First-principles data

compound  space group  system  measured  functional  remark  result
alpha-CsPbI3  Pm-3m  -  a = 6.289 Å (cubic perovskite)  PBE  -  density 4.593 g/cm3; avg. NN distance rNN 3.458 Å; lattice parameter a 6.387 Å; I-site bond length averaged over the 2 nearest neighbours 3.194 Å
ScNaZr₂O₆  I4̄2m  -  -  PBEsol  -  density 4.617 g/cm3; avg. NN distance rNN 2.146 Å; lattice parameter a 5.495 Å; lattice parameter c 8.251 Å; Na-site bond length averaged over the 20 nearest neighbours 3.095 Å
Cd3BiPAs2  P-6m2  -  -  r2SCAN  -  density 5.669 g/cm3; avg. NN distance rNN 2.631 Å; lattice parameter a 4.694 Å; lattice parameter c 11.16 Å; d_avg (Cd site to first-shell neighbours) 2.693 Å
WSiO₄  I4̄m2  -  -  PBEsol  -  density 7.110 g/cm3; avg. NN distance rNN 1.822 Å; lattice parameter a 3.653 Å; lattice parameter c 9.656 Å; W-site bond length averaged over the 6 nearest neighbours 1.993 Å
cobalt monoxide  R3̄m  -  CoO (phase not stated): density = 6.45 g/cm³ (cubic)  PBEsol  -  density 7.109 g/cm3; avg. NN distance rNN 2.075 Å; lattice parameter a 2.750 Å; lattice parameter c 8.017 Å; Co-site bond length averaged over the 6 nearest neighbours 2.075 Å
cubic PbZrO3  Pm-3m  -  density = 7.9826 g/cm³ (cubic perovskite, 520 K, X-ray density from lattice constant)  PBE  doubtful  density 7.846 g/cm3
La2ScAl3O9  Cmmm  -  -  r2SCAN  -  density 5.848 g/cm3; avg. NN distance rNN 2.001 Å; lattice parameter a 5.283 Å; b lattice parameter 15.78 Å; lattice parameter c 3.731 Å; Sc-site bond length averaged over the 12 nearest neighbours 2.592 Å
CaMgV2P4  P4/mmm  -  -  PBE  -  density 3.484 g/cm3; avg. NN distance rNN 2.568 Å; lattice parameter a 5.189 Å; lattice parameter c 5.136 Å; V-site bond length averaged over the 6 nearest neighbours 2.586 Å
InYAlN₃  P2₁  -  -  PBEsol  -  density 5.345 g/cm3; avg. NN distance rNN 1.997 Å; lattice parameter a 6.045 Å; b lattice parameter 5.329 Å; lattice parameter c 6.055 Å; β (conventional cell) 119.7 deg
CaPbNb₂O₆  P4/mmm  -  -  PBEsol  -  density 6.811 g/cm3; avg. NN distance rNN 2.158 Å; lattice parameter a 4.005 Å; lattice parameter c 8.043 Å
rhodium monogermanide  P6₃mc  -  RhGe (Pnma): density = 9.7 g/cm³ (experimental, not X-ray)  PBE  -  density 7.044 g/cm3; avg. NN distance rNN 2.382 Å; lattice parameter a 3.719 Å; lattice parameter c 6.910 Å; closest interatomic contact involving rhodium 2.382 Å
BaTaO3  Pm-3m  -2% biaxial strain in the (001) plane  -  PBEsol  -  density 9.199 g/cm3; avg. NN distance rNN 2.179 Å; d_min(Ta–first shell) 2.001 Å; maximum distance from Ta to its first-shell neighbors 2.065 Å; strain perpendicular to the (001) plane 1.157 %
TaLiS2  P63/mmc  -  -  PBE  -  density 5.556 g/cm3; avg. NN distance rNN 2.316 Å; lattice parameter a 3.379 Å; lattice parameter c 15.24 Å; Li-site bond length averaged over the 2 nearest neighbours 2.257 Å
AlScO₃  C2/m  -  AlScO3 (perovskite, Pnma): density = 4.28 g/cm³  PBEsol  -  density 3.551 g/cm3; avg. NN distance rNN 1.829 Å; lattice parameter a 12.60 Å; b lattice parameter 3.116 Å; lattice parameter c 5.840 Å; β (conventional cell) 101.8 deg
PtPdGeSi  Pmn2₁  -  -  PBEsol  -  density 10.88 g/cm3; avg. NN distance rNN 2.466 Å; lattice parameter a 3.568 Å; b lattice parameter 5.672 Å; lattice parameter c 6.066 Å; Pd-site bond length averaged over the 10 nearest neighbours 2.694 Å
fluorite-type PtSn₂  -  -  a = 6.42 Å (fluorite, 298 K)  PBEsol  -  density 10.67 g/cm3; avg. NN distance rNN 2.796 Å; lattice parameter a 6.457 Å; Pt-site bond length averaged over the 8 nearest neighbours 2.796 Å